DFT results

PBEsol predicts that an Ag-for-In substitution (Ag_{In}) in D019 Ti3In (space group P63/mmc) (substitution level 1/6) has a substitution energy E_sub of 1.16 eV. optB88-vdW gives a Ta-for-Mo substitution (Ta_{Mo}) in tetragonal ordered W0.5Mo0.5O3 (space group P4cc) (substitution level 1/4) (remark: doubtful: it includes the strain energy of another functional's geometry) a substitution energy E_sub of -1.39 eV. PBE+D3(BJ) predicts that a Sb-for-Mo substitution (Sb_{Mo}) in hexagonal NbMoS2Se2 (space group P-6m2) (substitution level 1/4) has a substitution energy E_sub of 4.29 eV. rVV10 predicts that a Bi-for-vanadium substitution (Bi_{V}) in trigonal WVS3Se (space group P3m1) (substitution level 1/4) (remark: doubtful: it includes the strain energy of another functional's geometry) has a substitution energy E_sub of 4.82 eV. r2SCAN predicts that a Ga-for-Si substitution (Ga_{Si}) (10-fold site) in rhombohedral PdCuSi2Ge2 (space group R3m) (substitution level 1/8) has a substitution energy E_sub of -0.76 eV. revPBE+D3(BJ) gives a Ba-for-Rb substitution (Ba_{Rb}) in monoclinic ordered Rb0.5Na0.5HO (space group Pm) (substitution level 1/6) (remark: doubtful: it includes the strain energy of another functional's geometry) a substitution energy E_sub of -1.13 eV. SevenNet-0 (machine-learned potential) predicts that a F-for-O substitution (F_{O}) (site 3 of 5) in monoclinic In2GeSiO7 (space group Cm) (substitution level 1/21) has a substitution energy E_sub of -0.42 eV. PBE gives P substituting for N (site 6 of 6) in InGaN2 (space group Cm) (1 in 18) a substitution energy E_sub of 1.10 eV.